[HSE06] ordered BeZn₀.₅Cd₀.₅Si₂P₄ (C2, no. 5) (remark: doubtful: it includes the strain energy of another functional's geometry): formation energy referenced to the Ama2 phases of BeZnSi₂P₄ and BeCdSi₂P₄ = -0.507 meV per atom